Calculated properties

AsGaInSb [No. 156] was studied in DFT-PBEsol, where its a-axis lattice constant equals 4.301 Å, its c-axis length equals 7.090 Å, its calculated density equals 5.574 g/cm3, its average nearest-neighbor distance equals 2.553 Å and its shortest nearest-neighbor distance equals 2.465 Å.
Within DFT (r2SCAN), C₂N₃V₂W₃ [No. 156] is found to have an a-axis lattice constant of 2.850 Å and a c-axis length of 13.76 Å.
Within DFT-PBEsol, Fe₁₂Pd₃Pt [No. 229] is found to have an a-axis lattice constant of 7.345 Å.
Pd on the Mo site (site 1 of 2) in δ3-molybdenum mononitride (1 out of 16) was studied in DFT (r2SCAN), where its a-axis lattice constant equals 5.762 Å, its c-axis length equals 5.646 Å and its per-atom volume change ΔV/V0 equals 1.000 %.
AlGd₃O₆ [No. 36] was studied in DFT-PBEsol, where its a-axis lattice constant equals 8.892 Å, its b-axis lattice constant equals 11.14 Å and its c-axis length equals 5.402 Å.
Within DFT (r2SCAN), Al substituting for Ga in Zr5Ga3 [P63/mcm] (8.33% Al) is found to have an a-axis lattice constant of 8.108 Å, a c-axis length of 5.747 Å, a doped-site bond distance d_avg, averaged over the 11 nearest neighbours of 3.003 Å and a per-atom volume change ΔV/V0 of 0.257 %.
Within DFT (r2SCAN), Al₄Ir₃Pt [No. 123] is found to have an a-axis lattice constant of 2.921 Å, a c-axis length of 12.85 Å, a calculated density of 13.32 g/cm3, an average nearest-neighbor distance of 2.605 Å and a shortest nearest-neighbor distance of 2.588 Å.
Cr on the vanadium site (9-fold site) in AlV₃ [No. 123] (1 out of 24) was studied in DFT (r2SCAN), where its a-axis lattice constant equals 3.063 Å, its c-axis length equals 5.831 Å, its doped-site bond distance d_avg, averaged over the 9 nearest neighbours equals 2.583 Å and its per-atom volume change ΔV/V0 equals -0.508 %.
BiIn₂P [No. 122] was studied in DFT (r2SCAN), where its a-axis lattice constant equals 6.343 Å and its c-axis length equals 12.50 Å.
lutetium pyrosilicate [No. 11] was studied in hybrid DFT (HSE06), where its a-axis lattice constant equals 5.021 Å, its b-axis lattice constant equals 7.928 Å and its c-axis length equals 7.279 Å.
Au₈Ir [No. 139] was studied in DFT (r2SCAN), where its a-axis lattice constant equals 8.649 Å and its c-axis length equals 4.116 Å.
Au₂CuSnTe₄ [No. 121] was studied in DFT-PBEsol, where its a-axis lattice constant equals 6.147 Å and its c-axis length equals 12.53 Å.
Pt substituting for Cu (site 3 of 3) in VPd6Cu5 [C2/m] (1 in 15) was studied in DFT (r2SCAN), where its a-axis lattice constant equals 3.924 Å, its b-axis lattice constant equals 11.73 Å, its c-axis length equals 7.026 Å, its doped-site bond distance d_avg, averaged over the 12 nearest neighbours equals 2.717 Å and its per-atom volume change ΔV/V0 equals 1.003 %.
MgHg3Te4 [R3m] was studied in DFT (r2SCAN), where its a-axis lattice constant equals 4.638 Å and its c-axis length equals 45.17 Å.
Within DFT (r2SCAN), Au₃Cu₂PdSn₈ [No. 6] (remark: doubtful: the k-mesh, or the interpolation on it, may be too coarse) is found to have an a-axis lattice constant of 7.658 Å and a b-axis lattice constant of 4.430 Å.
Within DFT (r2SCAN), Bi on the Sb site (4-fold site) in PPd₄Sb₃Sr₂ [No. 115] (1 out of 12) is found to have an a-axis lattice constant of 4.609 Å, a c-axis length of 10.54 Å, a doped-site bond distance d_avg, averaged over the 4 nearest neighbours of 2.675 Å and a per-atom volume change ΔV/V0 of 0.545 %.